Computed values

According to r2SCAN on HSE06 geometries, a missing O atom in zircon (ZrSiO4) (charge -1, spin 1/2, about Cs symmetry, nucleus: Zr with 7 O at 2.11 to 2.29 Å, 3.56 Å from the atom with the most spin) (remark: hardly checked against measurements for such a metal; the orbital term is left out, and may be large; the isotropic part lacks core polarization; in a test radical the isotropic part was over 25% off the all-electron value) has an axial ⁹¹Zr hyperfine coupling b (A∥ = a + 2b) of 1.37 MHz.

At the optB88-vdW//rev-vdW-DF2 level, the CH3CH + O → CH2CH + OH reaction with all species adsorbed on Pt(111) (remark: the same calculation in rev-vdW-DF2 missed its lab check) shows an activation barrier from the separately adsorbed reactants of 1.11 eV.

At the ωB97M(2)//PBE0-D3(BJ) level, the gas-phase reaction BiF3 + H2O → BiF2(OH) + HF (remark: not checked against measurements; the saddle lies below the separated products; the barrier from the reactants' complex may be much higher) shows an activation enthalpy at 298 K (one step, from separated reactants) of 9.5 kJ/mol.

At the harmonic transition-state theory on r2SCAN+rVV10//rev-vdW-DF2 level, the elementary step MoF4* + * → MoF3* + F* on Mo3Si(110) with Si termination (remark: the same calculation in rev-vdW-DF2 missed its lab check on barriers) shows a log10 of the backward rate constant in s⁻¹ (300 °C, per site at unit coverages) of 7.3.

At the ωB97M-V//ωB97X-D3(BJ) level, the gas-phase EI fragmentation HCS + e⁻ → [CH]⁺ + S + 2e⁻ (remark: not checked against measurements) shows a thermochemical threshold energy at 0 K of 16.70 eV.

At the r2SCAN+rVV10 level, the reaction In(CH3)3(g) + H* → In(CH3)2* + CH4(g) (exchange with a surface group; the molecule's C atom bonds to the surface group's H atom, and the rest of the molecule stays on the surface) at a surface N adatom on H-covered GaN(0001)-2×2 with N adatoms (1.05 nm² cell) shows a zero-point correction to the activation barrier (from the adsorbed state) of -0.10 eV, a zero-point correction to the transition-state energy (relative to the separated reactants) of -0.09 eV, a zero-point correction to the adsorption energy before reaction of 0.01 eV and a zero-point correction to the reaction energy (from the separated reactants to the separated products) of 0.00 eV.

According to RPBE ΔSCF on r2SCAN+rVV10 geometries, a surface Mo atom (bonded to O and 10 Mo, and to 2 C of the adsorbate; 0.9 Å below the adsorbate-free surface's top heavy atom) beside intact adsorbed tricarbonyl(1,3-cyclohexadiene)ruthenium on Mo(110), with half a layer of O in threefold hollows (2×1) (coverage 0.89 per nm²) (remark: its lab check passed, but had no case like this; at best metastable, as a reacted form is lower) has a core-level Mo 3d5/2 binding energy (from the Fermi level, calibrated to one measured line) of 228.35 eV and a core-level Mo 3d5/2 binding-energy shift (relative to the substrate's own line) of 0.45 eV.

According to r2SCAN with HSE06 band edges, interstitial Co in anatase TiO2 in I41/amd (remark: a lower state may be missing; such peaks were too low in GaN) has an emission peak if radiative (hole capture at charge +2) of 0.97 eV.